Simulation summary

According to GGA-PBEsol, AlPd2Sn in P2_1/c (-1.6% [001] uniaxial strain) has an electronic density of states near the Fermi level (within about 0.4 eV) of 0.275 states/eV per atom, an energy difference ΔE with respect to the unstrained lattice of 1.291 meV atom⁻¹ and a uniaxial stress (+ tensile, − compressive) of -1.615 GPa.
According to r²SCAN, C4MoSiW2 in P3m1 (ordering with P3m1 symmetry, 10% of pairs unlike) has an electronic density of states near the Fermi level (within about 0.4 eV) of 0.493 states/eV per atom and an energy relative to the P3m1 ordering with 20% unlike pairs of -34.73 meV atom⁻¹.
At the r²SCAN-L level, Y3P2Bi in P-3m1 (on the lattice of Y3As2Bi) shows an electronic density of states near the Fermi level (within about 0.4 eV) of 0.210 states/eV per atom.
At the r²SCAN level, Au2SbSn in R-3m (remark: doubtful: the k-mesh, or the interpolation on it, may be too coarse) shows an electronic density of states near the Fermi level (within about 0.4 eV) of 0.399 states/eV per atom.
At the r²SCAN level, Cu4Ga4HfPd4Ti2Zr in I-42m (under 7.5 GPa) shows an electronic density of states near the Fermi level (within about 0.4 eV) of 0.388 states/eV per atom.
According to GGA-PBEsol, Hf5SnSi2 in I4/mcm has an electronic density of states near the Fermi level (within about 0.4 eV) of 0.863 states/eV per atom.
According to LDA, MoPt3Se6Te2 in Pmm2 (lattice fixed to that of W3MoSe6Te2) has an electronic density of states near the Fermi level (within about 0.4 eV) of 0.562 states/eV per atom.
According to r²SCAN, Mo3P6Sb2W in Cm has an electronic density of states near the Fermi level (within about 0.4 eV) of 0.193 states/eV per atom.